First-principles data

We ran DD-PBE0 on HSE06 geometries on a calcium–calcium defect pair (Ca_Ga–Ca_Ga) in GaN (charge -1, spin 1/2, about Cs symmetry, nucleus: Ga with 4 N at 1.91 to 1.94 Å, 1.91 Å from the atom with the most spin, mean of 2 alike) (remark: the isotropic part lacks core polarization) and found that its isotropic ⁶⁹Ga hyperfine coupling a is -94.4 MHz and its axial ⁶⁹Ga hyperfine coupling b (A∥ = a + 2b) is -1.52 MHz.